Computed values

According to GGA-PBEsol, a film, in (11-20) orientation, of TiN (≈7 Å thick, Ti → Mo substitution at the outermost Ti sites) has a work function of 4.42 eV.
According to GGA-PBEsol, InGaAsBi [R3m] has an energy of formation of -0.07 eV/atom.
At the GGA-PBE level, PbGe(110) [F-43m] (thickness t = 9.1 Å) shows a surface energy of 0.48 J/m2.
According to GGA-PBEsol, ordered PbSe0.5Te0.5(100) [C2/m] (thickness t = 21.7 Å) has an electron affinity of 3.66 eV.
According to GGA-PBEsol, a titanium-for-yttrium substitution (TiY) in rock salt YN [Fm-3m] (site fraction 1/16) (remark: doubtful) has a substitution energy of 0.70 eV.
According to HSE, a neutral Se vacancy (next to 3 Cr) in WCrSe4 [P-6m2] (24-atom cell) (remark: doubtful) has a computed widest gap near the Fermi level of 0.307 eV, a computed gap between filled and empty levels of 0.142 eV, a net spin moment of the cell of 6 μB and a largest spin moment on one atom of 3.036 μB.
According to GGA-PBEsol, Cu3Au-type PtNi3(111) (thickness t = 10.6 Å) has a net moment of 0.64 μB/atom.
According to HSE, an ultrathin sheet of ordered Hf0.5Ti0.5NCl [P2_1/m] (1L) has an electron affinity of 4.79 eV.
At the DFT-LDA level, Zr3C2(0001) [R-3c] (thickness t = 10.7 Å) (remark: doubtful: it includes the strain energy of another functional's geometry) shows a surface energy of 1.14 J/m2.
According to AM05, MgZnSe2 [P63mc] has a bulk modulus of 50 GPa.
At the optB88-vdW level, a neutral Si vacancy (5-fold site) in LaIrSi3 [I4mm] (45-atom cell, from the pure elements) (remark: doubtful: it includes the strain energy of another functional's geometry) shows a defect formation energy of 1.93 eV.
According to GGA-PBE, Al substituting for Ge (site 3 of 4) in Ge2SiN4 [Pm] (1 in 12) (remark: doubtful: the moment doesn't fit the electron count, so bands are partly filled on this k-mesh) has a net spin moment of the cell of 0.778 μB and a largest spin moment on one atom of 0.132 μB.